Computed values

Q: What does r2SCAN ΔSCF on r2SCAN+rVV10 geometries give for a surface O atom (bonded to 2 Si; 2.9 Å below the adsorbate-free surface's top heavy atom) beside reacted acetylacetone (enol) (turned into C6H11O2 (with CH3 from the slab, on Si)) on amorphous SiO₂ bearing 4.1 silicon-bound CH₃ groups per square nanometer (θ = 0.69 nm⁻²) (remark: its lab check passed, but had no case like this; one small patch, and a learned potential made the glass; other products may be lower)?
A: The O 1s BE (vs. E_vac of the adsorbate-free surface, one-point calibration to experiment) is 537.36 eV, the O 1s BE shift from the substrate signal is 0.02 eV, the initial-state O 1s chemical shift referenced to the substrate signal is -0.12 eV and the ΔBE_final(O 1s) vs. substrate peak is 0.14 eV.